Computed values

Compound, Space group, Functional, Remark, Average DOS within approximately ±0.2 eV of the Fermi level [states/eV per atom], Spin polarization near the Fermi level [%], Highest spin moment of any atom [Bohr magnetons]
orthorhombic MnCo4MgAl2, Pmmm, r2SCAN, doubtful, 0.417, 43.45, 3.163